hexagonal Mo₂Cu₃Ni₃ in P-6m2
functional: MACE-MPA-0 (machine-learned potential)
volume: 12.6 Å³ per atom

rhombohedral NiGaF₆ in R-3, ferromagnetically ordered
functional: DFT-r2SCAN
net magnetic moment: 0.38 μB per atom

cubic NpS in Fm-3m
functional: DFT-HSE06
density of states within about 0.2 eV of the Fermi level: 0.942 states/eV per atom
spin polarisation near the Fermi level: 50.53 %
largest spin moment on one atom: 3.493 μB
measured: ordered moment 0.9 μB (NaCl type, for Np)

cubic Sr₂RuAlO₆ in Fm-3m, +1% (001) biaxial strain
functional: BEEF-vdW
remark: not the ground state
density of states within about 0.2 eV of the Fermi level: 0.132 states/eV per atom
spin polarisation near the Fermi level: 31.95 %
largest spin moment on one atom: 1.865 μB
energy relative to the unstrained cell: 1.845 meV/atom
mean in-plane stress, positive in tension: 2.738 GPa